Computed values

Ge3Si2C (space group Imm2), (100) surface, 5.5 Å film | r2SCAN | surface energy: 1.30 J/m²
Hg2STe (space group P3m1, #156), (11-20) face, 4.4 Å thick | MACE-MPA-0 (machine-learned potential) | surface energy: 0.04 J/m²
InSb, (110) face, 14.1 Å thick | PET-MAD-S 1.6 (machine-learned potential) | surface energy: 0.47 J/m²
NiFe (space group P-6m2, #187), (11-20) face, 8.6 Å thick | PBE (remark: doubtful: it includes the strain energy of another functional's geometry) | surface energy: 2.55 J/m²
CdHgTe2 (space group P3m1, #156), (11-20) face, 4.6 Å thick | optB86b-vdW (remark: doubtful: it includes the strain energy of another functional's geometry) | surface energy: 0.26 J/m²
In2Sn (space group C2/m, #12), (010) face, 6.7 Å thick | PET-MAD-S 1.6 (machine-learned potential) | surface energy: 0.33 J/m²
FeB-type TiB, (001) face, 6.8 Å thick | PBEsol | surface energy: 3.40 J/m²
dhcp Co (space group P6_3/mmc, #194), (10-10) face, 6.5 Å thick | r2SCAN (remark: doubtful: it includes the strain energy of another functional's geometry) | surface energy: 2.44 J/m² [experiment: Co (Fm-3m): mean surface energy 2.282 J/m² (high temperature, near melting point)]
Si2C (space group Fd-3m, #227), (001) face, 8.1 Å thick | non-SCC DFTB (tight binding) | surface energy: 0.53 J/m²
rock-salt RbBr (space group Fm-3m), (001) surface, 6.8 Å film | PBEsol | surface energy: 0.10 J/m²
Li3Al2GaO6 (space group C2/m, #12), (010) face, 8.5 Å thick | PET-OMat-S (machine-learned potential) | surface energy: 1.83 J/m²
SiO2 (space group I-4, #82), (110) face, 6.3 Å thick | PBE | surface energy: 1.58 J/m² [experiment: SiO2 (phase not stated): mean surface energy 0.287 J/m² (surface free energy in vacuo)]